At the r2SCAN meta-GGA level, Os3ScB4 (Cmcm, No. 63) shows a plasma frequency ωp of 2.72 eV, a root-mean-square Fermi velocity of 3.89 ×10⁵ m/s, an electrical resistivity times electron MFP of 27.7 ×10⁻¹⁶ Ω m², a ħω_p,min of 0.71 eV, a maximum plasma frequency of 3.35 eV and a ρλ along the most favorable axis of 17.6 ×10⁻¹⁶ Ω m².

At the r2SCAN meta-GGA level, Sr3Pd7B2 (R-3m) shows a plasma frequency ωp of 2.70 eV, a root-mean-square Fermi velocity of 4.76 ×10⁵ m/s, an electrical resistivity times electron MFP of 34.6 ×10⁻¹⁶ Ω m², a ħω_p,min of 2.19 eV, a maximum plasma frequency of 3.50 eV and a ρλ along the most favorable axis of 22.1 ×10⁻¹⁶ Ω m².

According to r2SCAN meta-GGA, Au3Pd6Ni2 (P-1, No. 2) has a plasma frequency ωp of 4.33 eV, a root-mean-square Fermi velocity of 4.31 ×10⁵ m/s, an electrical resistivity times electron MFP of 14.4 ×10⁻¹⁶ Ω m², a ħω_p,min of 3.90 eV, a maximum plasma frequency of 4.75 eV and a ρλ along the most favorable axis of 12.0 ×10⁻¹⁶ Ω m².

At the r2SCAN+rVV10 level, Ni2NbTe2Se (P2_1/m, No. 11) shows a plasma frequency ωp of 1.77 eV, a root-mean-square Fermi velocity of 2.47 ×10⁵ m/s, an electrical resistivity times electron MFP of 42.5 ×10⁻¹⁶ Ω m², a ħω_p,min of 0.57 eV, a maximum plasma frequency of 2.73 eV and a ρλ along the most favorable axis of 19.0 ×10⁻¹⁶ Ω m².

At the r2SCAN meta-GGA level, NiMg11Sr (C2/m, No. 12) shows a plasma frequency ωp of 4.56 eV, a root-mean-square Fermi velocity of 5.64 ×10⁵ m/s, an electrical resistivity times electron MFP of 14.7 ×10⁻¹⁶ Ω m², a ħω_p,min of 4.33 eV, a maximum plasma frequency of 4.83 eV and a ρλ along the most favorable axis of 13.7 ×10⁻¹⁶ Ω m².

According to r2SCAN meta-GGA, AgPd6Zr (P4/mmm, No. 123) has a plasma frequency ωp of 4.55 eV, a root-mean-square Fermi velocity of 3.93 ×10⁵ m/s, an electrical resistivity times electron MFP of 11.3 ×10⁻¹⁶ Ω m², a ħω_p,min of 3.80 eV, a maximum plasma frequency of 4.89 eV and a ρλ along the most favorable axis of 10.3 ×10⁻¹⁶ Ω m².

According to r2SCAN meta-GGA, IrVNb2 (P4_2/mmc, No. 131) has a plasma frequency ωp of 3.43 eV, a root-mean-square Fermi velocity of 3.14 ×10⁵ m/s, an electrical resistivity times electron MFP of 14.9 ×10⁻¹⁶ Ω m², a ħω_p,min of 2.75 eV, a maximum plasma frequency of 3.73 eV and a ρλ along the most favorable axis of 13.0 ×10⁻¹⁶ Ω m².

According to r2SCAN meta-GGA, B2 MgAu (Pm-3m) has a plasma frequency ωp of 9.07 eV, a root-mean-square Fermi velocity of 14.5 ×10⁵ m/s and an electrical resistivity times electron MFP of 8.73 ×10⁻¹⁶ Ω m².

At the r2SCAN meta-GGA level, SnIn4Rh5 (P4/mmm, No. 123) shows a plasma frequency ωp of 5.04 eV, a root-mean-square Fermi velocity of 6.54 ×10⁵ m/s, an electrical resistivity times electron MFP of 14.1 ×10⁻¹⁶ Ω m², a ħω_p,min of 4.46 eV, a maximum plasma frequency of 6.03 eV and a ρλ along the most favorable axis of 10.3 ×10⁻¹⁶ Ω m².

According to r2SCAN meta-GGA, Ga2Sr3Ge2 (Immm, No. 71) has a plasma frequency ωp of 2.44 eV, a root-mean-square Fermi velocity of 4.89 ×10⁵ m/s, an electrical resistivity times electron MFP of 42.3 ×10⁻¹⁶ Ω m², a ħω_p,min of 0.98 eV, a maximum plasma frequency of 3.08 eV and a ρλ along the most favorable axis of 25.4 ×10⁻¹⁶ Ω m².

At the r2SCAN meta-GGA level, Mg6PtAu2 (Immm) shows a plasma frequency ωp of 6.34 eV, a root-mean-square Fermi velocity of 9.04 ×10⁵ m/s, an electrical resistivity times electron MFP of 12.0 ×10⁻¹⁶ Ω m², a ħω_p,min of 6.25 eV, a maximum plasma frequency of 6.40 eV and a ρλ along the most favorable axis of 11.7 ×10⁻¹⁶ Ω m².

At the r2SCAN meta-GGA level, Sc4CaSe5 (C2/m, No. 12) shows a plasma frequency ωp of 3.06 eV, a root-mean-square Fermi velocity of 4.04 ×10⁵ m/s, an electrical resistivity times electron MFP of 22.6 ×10⁻¹⁶ Ω m², a ħω_p,min of 2.17 eV, a maximum plasma frequency of 4.02 eV and a ρλ along the most favorable axis of 14.6 ×10⁻¹⁶ Ω m².

At the r2SCAN meta-GGA level, MoW2 (P-3m1, No. 164) shows a plasma frequency ωp of 7.72 eV, a root-mean-square Fermi velocity of 9.15 ×10⁵ m/s, an electrical resistivity times electron MFP of 7.92 ×10⁻¹⁶ Ω m², a ħω_p,min of 7.68 eV, a maximum plasma frequency of 7.81 eV and a ρλ along the most favorable axis of 7.78 ×10⁻¹⁶ Ω m².

At the r2SCAN meta-GGA level, Sn2AuMgSr (I-4m2, No. 119) shows a plasma frequency ωp of 4.36 eV, a root-mean-square Fermi velocity of 9.38 ×10⁵ m/s, an electrical resistivity times electron MFP of 24.6 ×10⁻¹⁶ Ω m², a ħω_p,min of 4.02 eV, a maximum plasma frequency of 4.52 eV and a ρλ along the most favorable axis of 23.3 ×10⁻¹⁶ Ω m².

According to r2SCAN meta-GGA, Cu2Pd5La4 (P2/m, No. 10) has a plasma frequency ωp of 2.84 eV, a root-mean-square Fermi velocity of 3.66 ×10⁵ m/s, an electrical resistivity times electron MFP of 24.5 ×10⁻¹⁶ Ω m², a ħω_p,min of 2.73 eV, a maximum plasma frequency of 2.92 eV and a ρλ along the most favorable axis of 22.0 ×10⁻¹⁶ Ω m².

At the r2SCAN meta-GGA level, AlW2V (P4_2/mmc, No. 131) shows a plasma frequency ωp of 2.40 eV, a root-mean-square Fermi velocity of 2.87 ×10⁵ m/s, an electrical resistivity times electron MFP of 27.1 ×10⁻¹⁶ Ω m², a ħω_p,min of 2.10 eV, a maximum plasma frequency of 2.90 eV and a ρλ along the most favorable axis of 19.4 ×10⁻¹⁶ Ω m².

According to r2SCAN meta-GGA, Pd9YSr2 (R-3m, No. 166) has a plasma frequency ωp of 2.92 eV, a root-mean-square Fermi velocity of 3.36 ×10⁵ m/s, an electrical resistivity times electron MFP of 21.7 ×10⁻¹⁶ Ω m², a ħω_p,min of 2.14 eV, a maximum plasma frequency of 3.24 eV and a ρλ along the most favorable axis of 18.7 ×10⁻¹⁶ Ω m².

According to r2SCAN meta-GGA, Al3Ti2Zr (Cmmm, No. 65) has a plasma frequency ωp of 3.72 eV, a root-mean-square Fermi velocity of 4.41 ×10⁵ m/s, an electrical resistivity times electron MFP of 16.5 ×10⁻¹⁶ Ω m², a ħω_p,min of 2.97 eV, a maximum plasma frequency of 4.15 eV and a ρλ along the most favorable axis of 13.3 ×10⁻¹⁶ Ω m².

According to r2SCAN meta-GGA, Zn2RhNb (Pmmn, No. 59) has a plasma frequency ωp of 3.05 eV, a root-mean-square Fermi velocity of 4.50 ×10⁵ m/s, an electrical resistivity times electron MFP of 24.9 ×10⁻¹⁶ Ω m², a ħω_p,min of 2.58 eV, a maximum plasma frequency of 3.73 eV and a ρλ along the most favorable axis of 16.8 ×10⁻¹⁶ Ω m².

According to r2SCAN meta-GGA, Ca3AuAl3Si2 (P-62m) has a plasma frequency ωp of 1.37 eV, a root-mean-square Fermi velocity of 3.26 ×10⁵ m/s, an electrical resistivity times electron MFP of 95.9 ×10⁻¹⁶ Ω m², a ħω_p,min of 1.26 eV, a maximum plasma frequency of 1.42 eV and a ρλ along the most favorable axis of 89.6 ×10⁻¹⁶ Ω m².

At the r2SCAN meta-GGA level, Al4RuSc5 (P4/mmm, No. 123) shows a plasma frequency ωp of 3.19 eV, a root-mean-square Fermi velocity of 4.44 ×10⁵ m/s, an electrical resistivity times electron MFP of 22.9 ×10⁻¹⁶ Ω m², a ħω_p,min of 2.99 eV, a maximum plasma frequency of 3.28 eV and a ρλ along the most favorable axis of 21.7 ×10⁻¹⁶ Ω m².

According to r2SCAN meta-GGA, LuCo3B2 (P6/mmm) has a plasma frequency ωp of 3.49 eV, a root-mean-square Fermi velocity of 3.72 ×10⁵ m/s, an electrical resistivity times electron MFP of 16.6 ×10⁻¹⁶ Ω m², a ħω_p,min of 2.70 eV, a maximum plasma frequency of 4.69 eV and a ρλ along the most favorable axis of 9.89 ×10⁻¹⁶ Ω m².

According to r2SCAN meta-GGA, Al4CuRhSc2 (Amm2, No. 38) has a plasma frequency ωp of 3.71 eV, a root-mean-square Fermi velocity of 4.56 ×10⁵ m/s, an electrical resistivity times electron MFP of 17.8 ×10⁻¹⁶ Ω m², a ħω_p,min of 2.63 eV, a maximum plasma frequency of 4.71 eV and a ρλ along the most favorable axis of 11.9 ×10⁻¹⁶ Ω m².

According to r2SCAN meta-GGA, GaBiBa2O6 (Fm-3m, No. 225) has a plasma frequency ωp of 0.70 eV, a root-mean-square Fermi velocity of 2.56 ×10⁵ m/s and an electrical resistivity times electron MFP of 421 ×10⁻¹⁶ Ω m².

At the r2SCAN meta-GGA level, Pt3Fe13 (Amm2, No. 38) shows a plasma frequency ωp of 5.22 eV, a root-mean-square Fermi velocity of 5.04 ×10⁵ m/s, an electrical resistivity times electron MFP of 13.5 ×10⁻¹⁶ Ω m², a ħω_p,min of 4.98 eV, a maximum plasma frequency of 5.39 eV and a ρλ along the most favorable axis of 13.3 ×10⁻¹⁶ Ω m².

At the r2SCAN meta-GGA level, InTi3N (C2/m, No. 12) shows a plasma frequency ωp of 2.34 eV, a root-mean-square Fermi velocity of 2.30 ×10⁵ m/s, an electrical resistivity times electron MFP of 22.1 ×10⁻¹⁶ Ω m², a ħω_p,min of 2.05 eV, a maximum plasma frequency of 2.61 eV and a ρλ along the most favorable axis of 18.1 ×10⁻¹⁶ Ω m².

At the r2SCAN meta-GGA level, AlNiCe (P-62m, No. 189) shows a plasma frequency ωp of 1.96 eV, a root-mean-square Fermi velocity of 2.08 ×10⁵ m/s, an electrical resistivity times electron MFP of 30.0 ×10⁻¹⁶ Ω m², a ħω_p,min of 1.50 eV, a maximum plasma frequency of 2.66 eV and a ρλ along the most favorable axis of 15.9 ×10⁻¹⁶ Ω m².

According to r2SCAN meta-GGA, InAgAu2 (I-4m2, No. 119) has a plasma frequency ωp of 7.75 eV, a root-mean-square Fermi velocity of 12.4 ×10⁵ m/s, an electrical resistivity times electron MFP of 10.4 ×10⁻¹⁶ Ω m², a ħω_p,min of 7.18 eV, a maximum plasma frequency of 8.03 eV and a ρλ along the most favorable axis of 10.1 ×10⁻¹⁶ Ω m².

At the r2SCAN meta-GGA level, SnErGe (Cmcm, No. 63) shows a plasma frequency ωp of 5.46 eV, a root-mean-square Fermi velocity of 8.28 ×10⁵ m/s, an electrical resistivity times electron MFP of 14.7 ×10⁻¹⁶ Ω m², a ħω_p,min of 3.70 eV, a maximum plasma frequency of 6.75 eV and a ρλ along the most favorable axis of 10.2 ×10⁻¹⁶ Ω m².

According to r2SCAN meta-GGA, ZrScY2 (Amm2, No. 38) has a plasma frequency ωp of 2.23 eV, a root-mean-square Fermi velocity of 2.33 ×10⁵ m/s, an electrical resistivity times electron MFP of 25.2 ×10⁻¹⁶ Ω m², a ħω_p,min of 1.40 eV, a maximum plasma frequency of 3.01 eV and a ρλ along the most favorable axis of 15.1 ×10⁻¹⁶ Ω m².

According to r2SCAN meta-GGA, Zn5Al (P4/mmm) has a plasma frequency ωp of 10.11 eV, a root-mean-square Fermi velocity of 14.4 ×10⁵ m/s, an electrical resistivity times electron MFP of 7.33 ×10⁻¹⁶ Ω m², a ħω_p,min of 9.39 eV, a maximum plasma frequency of 10.45 eV and a ρλ along the most favorable axis of 6.99 ×10⁻¹⁶ Ω m².

At the r2SCAN meta-GGA level, Al2NiY2 (Immm, No. 71) shows a plasma frequency ωp of 3.23 eV, a root-mean-square Fermi velocity of 3.14 ×10⁵ m/s, an electrical resistivity times electron MFP of 15.8 ×10⁻¹⁶ Ω m², a ħω_p,min of 2.30 eV, a maximum plasma frequency of 4.01 eV and a ρλ along the most favorable axis of 10.3 ×10⁻¹⁶ Ω m².